Crystal; Symmetry; Method; Directional harmonic mean hole mass ⟨1/m_h*⟩⁻¹ [mₑ]; Mixing enthalpy with respect to R3m Cd₄HgS₂Se₃ and R3m Cd₄HgTe₂Se₃ [meV per atom]
Cd₄HgTeSSe₃; Pm; r²SCAN; 0.159; 0.066